compound, symmetry, method, calculated smallest valence-to-conduction band separation at the same k-point [eV], calculated SOC-corrected band gap [eV], ρ [g cm⁻³], E_hull (compound itself excluded from the hull) [meV/atom]
double perovskite barium magnesium tungstate, Fm-3m, HSE06, 4.47, 4.40, 7.23, -44